Calculated properties

| Compound | Space group | Case | Theory | Remark | Result |
|---|---|---|---|---|---|
| Mo(110), with half a layer of O in threefold hollows (2×1) | - | Mo atom (in F4Mo; bonded to 4 F, and to 2 O of the surface) of reacted MoF6 (split into F4Mo (on Mo and O) and 2 × F (on Mo)), coverage 0.89 per nm² | r2SCAN on r2SCAN+rVV10 geometries | other products may be lower | ground-state q_Bader(Mo) 2.58 e; final-state Bader charge of Mo, including the core-hole charge 2.15 e; adsorbate Bader electron gain in the core-hole state (overstates charge transfer) 1.28 |
| amorphous SiO2 layer between (110)-oriented molybdenum electrodes with an additional 1.8 oxygen atoms per square nanometre | - | Mo atom (bonded to 2 O at 2.10 to 2.48 Å and 7 Mo at 2.67 to 3.19 Å; in the electrode's outer plane) in a stack | DFT-r2SCAN | one small model of the interface; the stack has a lower, rebuilt form | q_Bader(Mo) in the ground state 0.45 e |
| Mo(110)/monoclinic HfO2(010)/Mo(110) with an excess of 5.6 O atoms nm⁻² | - | Mo atom (bonded to 2 O at 2.04 to 2.22 Å and 8 Mo at 2.58 to 3.25 Å; in the electrode's outer plane) in a stack | DFT-r2SCAN | one small model of the interface | q_Bader(Mo) in the ground state 0.52 e |
| 2H-tungsten diselenide | P6_3/mmc | Mo at the W position adjacent to a Se vacancy, 2H polytype, at the measured lattice, charge 0, atom: Mo with 5 Se at 2.49 to 2.53 Å and 2 W at 3.09 Å, part of the defect | DFT-r2SCAN | - | Mo Bader charge q (ground state) 0.88 e |
| Ir(111) with one fcc-bound O atom per four top-layer Ir atoms (2×2 periodicity) | - | Mo atom (bonded to 2 O and 2 Cl, and to O of the surface) of intact adsorbed MoO2Cl2, surface coverage 0.98 nm⁻² | r2SCAN on r2SCAN+rVV10 geometries | a bond of the surface opens | ground-state q_Bader(Mo) 2.48 e; final-state Bader charge of Mo, including the core-hole charge 2.06 e; adsorbate Bader electron gain in the core-hole state (overstates charge transfer) 1.09 |
| interstitial Mo in a-SiN:H with 20 at.% H | - | charge state +1, averaged over cells | DFT-r2SCAN | the glass is a bond-switching model | QTAIM charge of Mo at the start of migration 1.54 e; total magnetisation at the starting point of the migration path 3 μ_B; nearest-neighbour distance of Mo in the initial state of migration 1.71 Å; strain energy of the amorphous host at the initial state of the hop 5.66 eV |
| pristine W(110) | - | Mo atom (in C8H22MoN4; bonded to H and 4 N, and to 2 W of the surface) of reacted Mo(NMe2)4 (split into C8H22MoN4 (on W) and 2 × H (on W)), surface coverage 0.88 nm⁻² | r2SCAN on r2SCAN+rVV10 geometries | other products may be lower | ground-state q_Bader(Mo) 1.34 e; final-state Bader charge of Mo, including the core-hole charge 0.88 e; adsorbate Bader electron gain in the core-hole state (overstates charge transfer) 1.20 |
| hydroxylated α-Al2O3(0001), with 15.3 bridging OH per nm² | - | Mo atom (in Cl3MoO; bonded to O and 3 Cl, and to 3 O of the surface) of the adsorbed product of the step O-H* + MoOCl4 → O-MoOCl3* + HCl, coverage 0.73 per nm² | r2SCAN on r2SCAN+rVV10 geometries | the product may have lower forms | ground-state q_Bader(Mo) 2.54 e |
| 2H-molybdenum disulphide | P6_3/mmc | N at the S position adjacent to a S vacancy, 2H, expt. lattice, +1 charge state | DFT-r2SCAN | - | average partial charge from Bader analysis of 3 molybdenum atoms 1.9 Å away from the defect center 1.39 e; average partial charge from Bader analysis of 6 sulfur atoms 3.3 Å away from the defect center -0.64 e; average partial charge from Bader analysis of 6 sulfur atoms 3.7 Å away from the defect center -0.60 e |
| interstitial Mo atom in porous organosilicate glass (SiCOH) with two methyls per three Si atoms | - | charge state 0, averaged over cells | DFT-r2SCAN | the glass is a bond-switching model | QTAIM charge of Mo at the start of migration 1.00 e; total magnetisation at the starting point of the migration path 4 μ_B; nearest-neighbour distance of Mo in the initial state of migration 1.72 Å; strain energy of the amorphous host at the initial state of the hop 5.08 eV |
| pristine Ru(0001) | - | Mo atom (bonded to 5 Cl, and to 3 Ru of the surface) of intact adsorbed MoCl5, surface coverage 0.99 nm⁻² | r2SCAN on r2SCAN+rVV10 geometries | - | ground-state q_Bader(Mo) 1.48 e; final-state Bader charge of Mo, including the core-hole charge 1.04 e; Mo atomic spin moment (ground state) 1.15 μ_B; site-resolved Mo spin moment after core-hole creation 0.00 μ_B; adsorbate Bader electron gain in the core-hole state (overstates charge transfer) 1.24 |
| NbN (niobium mononitride) | P-6m2 | Mo hopping between interstitial positions | DFT-r2SCAN | - | QB(Mo, TS) from Bader charge analysis 0.60 e; m_Mo at the TS 0.0 μ_B; saddle-point relaxation volume 25.3 Å³; minimum Mo-N distance at the transition state 1.85 Å; minimum Mo-Nb distance at the transition state 2.17 Å |
| pristine Co(0001) | - | Mo atom (in Cl3Mo; bonded to 3 Cl, and to 2 Co of the surface) of the adsorbed product of the step MoCl4* → MoCl3* + Cl* (earlier: MoCl5 dissociates at its bond to Cl), surface coverage 1.19 nm⁻² | r2SCAN on r2SCAN+rVV10 geometries | the product may have lower forms | ground-state q_Bader(Mo) 1.30 e; final-state Bader charge of Mo, including the core-hole charge 0.93 e; Mo atomic spin moment (ground state) -1.60 μ_B; site-resolved Mo spin moment after core-hole creation -1.84 μ_B; adsorbate Bader electron gain in the core-hole state (overstates charge transfer) 1.24 |
| extra molybdenum atom in amorphous SiO2 with an OH content of one group per six Si atoms | - | total cell charge +2, mean over cells of the lowest-energy site | DFT-r2SCAN | the glass is a bond-switching model | Bader partial charge of molybdenum 1.89 e; total magnetic moment 2.7 μ_B |
| distorted, bare (100) slab of cubic TaN | - | Mo atom (bonded to 6 F, and to N of the surface) of intact adsorbed MoF6, surface coverage 0.65 nm⁻² | r2SCAN on r2SCAN+rVV10 geometries | the thin slab distorts; the surface is metastable, as it has a lower form; at best metastable, as a reacted form is lower | ground-state q_Bader(Mo) 2.13 e; final-state Bader charge of Mo, including the core-hole charge 1.79 e; adsorbate Bader electron gain in the core-hole state (overstates charge transfer) 1.17 |
| amorphous HfO2 surface at a coverage of 6.7 OH per nm² | - | Mo atom (bonded to 6 F, and to O of the surface) of intact adsorbed MoF6, surface coverage 0.84 nm⁻² | r2SCAN on r2SCAN+rVV10 geometries | one small patch, and a learned potential made the glass; partly dissociated, with a bond stretched by over 18%; a bond of the surface opens; less sure, as electrons probably drifted into a level that the hole pulls down | final-state Bader charge of Mo, including the core-hole charge 2.74 e; adsorbate Bader electron gain in the core-hole state (overstates charge transfer) 0.62 |
| clean CoSi2(111) surface with Si–Co–Si trilayer termination | - | Mo atom (in Cl3Mo; bonded to 3 Cl, and to 4 Si and 3 Co of the surface) of reacted MoCl5 (split into Cl3Mo (on Co and Si), Cl (on Co and Si) and Cl (on Si)), surface coverage 0.91 nm⁻² | r2SCAN on r2SCAN+rVV10 geometries | other products may be lower | ground-state q_Bader(Mo) 0.61 e; final-state Bader charge of Mo, including the core-hole charge 0.06 e; adsorbate Bader electron gain in the core-hole state (overstates charge transfer) 1.48 |
| one Mo atom on a freestanding ML h-BN membrane with a single N-site vacancy (V_N) | - | relaxed adsorption geometry, approach from above | r2SCAN+rVV10 | - | Bader partial charge of molybdenum 0.28 e; site-projected moment of Mo (Hirshfeld scheme) 2.46 μ_B; total magnetic moment 3 μ_B; minimum Mo–B separation 2.13 Å |
| amorphous Al2O3 layer between (110)-oriented molybdenum electrodes with an additional 6.2 oxygen atoms per square nanometre | - | Mo atom (bonded to 2 O at 2.06 to 2.34 Å and 9 Mo at 2.58 to 3.23 Å; in the electrode's outer plane) in a stack | DFT-r2SCAN | one small model of the interface; the stack has a lower, rebuilt form | q_Bader(Mo) in the ground state 0.43 e |
| pristine Cu(111) | - | Mo atom (in C5MoO5; bonded to 5 C, and to 2 Cu of the surface) of the adsorbed product of the step Mo(CO)6 → Mo(CO)5* + CO*, surface coverage 1.14 nm⁻² | r2SCAN on r2SCAN+rVV10 geometries | the product may have lower forms | ground-state q_Bader(Mo) 1.27 e; final-state Bader charge of Mo, including the core-hole charge 0.92 e; adsorbate Bader electron gain in the core-hole state (overstates charge transfer) 0.87 |
| Si(110), with one H on each top Si atom | - | Mo atom (in ClMoO2; bonded to 2 O and Cl, and to Si of the surface) of the adsorbed product of the step Si-H* + MoO2Cl2 → Si-MoO2Cl* + HCl, coverage 0.80 per nm² | r2SCAN on r2SCAN+rVV10 geometries | the product may have lower forms; less sure, as electrons probably drifted into a level that the hole pulls down | final-state Bader charge of Mo, including the core-hole charge 1.61 e; adsorbate Bader electron gain in the core-hole state (overstates charge transfer) 0.85 |
| clean (110) surface of NiAl | - | Mo atom (bonded to 5 Cl, and to Ni of the surface) of intact adsorbed MoCl5, surface coverage 1.08 nm⁻² | r2SCAN on r2SCAN+rVV10 geometries | may be in another magnetic state | ground-state q_Bader(Mo) 1.50 e; final-state Bader charge of Mo, including the core-hole charge 1.23 e; Mo atomic spin moment (ground state) -1.02 μ_B; site-resolved Mo spin moment after core-hole creation -2.04 μ_B; adsorbate Bader electron gain in the core-hole state (overstates charge transfer) 1.08 |
| single Mo adatom on a free-standing pristine 1T-HfSe2 monolayer | - | at the relaxed adatom position | r2SCAN+rVV10 | - | Bader partial charge of molybdenum 0.46 e; site-projected moment of Mo (Hirshfeld scheme) 0.00 μ_B; total magnetic moment 0 μ_B; minimum Mo–Se separation 2.43 Å; minimum Mo–Hf separation 2.93 Å |
| one Mo atom on free-standing monolayer 1H-WSe2 with one W vacancy | - | where it lands from above | r2SCAN+rVV10 | - | Bader partial charge of molybdenum 0.98 e; site-projected moment of Mo (Hirshfeld scheme) 2.39 μ_B; total magnetic moment 0 μ_B; minimum Mo–Se separation 2.37 Å |